First-principles data

compound  system  theory  remark  result
perfect crystal of bcc Mo  uniaxial tensile strain perpendicular to (112) at 0 K, no Poisson contraction or shear, minimal cell precluding slip, positive in tension  RPBE  -  normal stress (at 0% strain) -0.2 GPa; normal stress (at 3% strain) 10.4 GPa; normal stress (at 6% strain) 18.6 GPa; normal stress (at 9% strain) 24.8 GPa; normal stress (at 12% strain) 29.5 GPa; normal stress (at 15% strain) 32.9 GPa
the Σ11 (113)[1-10] symmetric tilt grain boundary in fcc Cu  pulled along its normal at 0 K with the lateral lattice held, 22-site bicrystal 2.5 Å across at its narrowest with boundaries 12 Å apart, 450 eV cutoff, strain counted from the clean bicrystal's length, tension positive  RPBE  not fully relaxed  normal stress (at 21% strain) 11.4 GPa